Computed values

We ran r2SCAN on r2SCAN+rVV10 geometries on a C atom (bonded to H and 2 C; one of 3 alike) of intact adsorbed pyridine on hydroxylated m-HfO2(-111) surface with terminal OH, bridging OH and H2O coverages of 2.3, 2.3 and 2.3 nm⁻² (adsorbed at a surface density of 0.76 × 10¹⁴ per cm²) and found that its Bader charge of C (ground state) is 0.01 e, its Bader charge of C (with the core hole, counting its charge) is -1.24 e, its adsorbate's gain of Bader electrons with the core hole (which overstates the charge transfer) is 0.13 and its range of the initial-state C 1s shifts over the like atoms (highest less lowest) is 0.36 eV.
We ran r2SCAN on r2SCAN+rVV10 geometries on a C atom (in C13H17HfO; bonded to 3 H and C; 3.1 Å above the adsorbate-free surface's top heavy atom) of reacted Hf(MeCp)2Me(OMe) (split into C13H17HfO (on O) and CH3 (on Ru)) on Ru(0001) with one hcp-bound O atom per four top-layer Ru atoms (2×2 periodicity) (adsorbed at a surface density of 0.57 × 10¹⁴ per cm²) (remark: other products may be lower) and found that its Bader charge of C (ground state) is -0.03 e, its Bader charge of C (with the core hole, counting its charge) is -1.14 e and its adsorbate's gain of Bader electrons with the core hole (which overstates the charge transfer) is 0.32.
We ran r2SCAN on the Hf–C complex (Hf_Al–C_O) in α-Al2O3 (charge +1, atom: C with 1 O at 1.73 Å, 3 Al at 1.97 to 2.01 Å and 1 Hf at 2.17 Å, part of the defect) and found that its Bader charge of C (ground state) is -1.55 e.
We ran r2SCAN on r2SCAN+rVV10 geometries on a C atom (in C2H5Ga; bonded to 2 H, C and Ga) of reacted GaEt3 (split into C2H5Ga (on Ta), C2H5 (on Ta), C2H4 (on Ta) and H (on Ta)) on bare Ta(110) (coverage 0.81 per nm²) (remark: other products may be lower; a charge-transfer final state, so the main line may lie higher) and found that its Bader charge of C (with the core hole, counting its charge) is -1.16 e and its adsorbate's gain of Bader electrons with the core hole (which overstates the charge transfer) is 0.83.